{"compound": "SnRuLa3 (010)", "space_group": "P2_1/m", "system": "film thickness 7.2 Å", "method": "vdW-DF-C09", "electronic DOS in a window of about ±0.2 eV centered on the Fermi energy [states/eV per atom]": 0.825}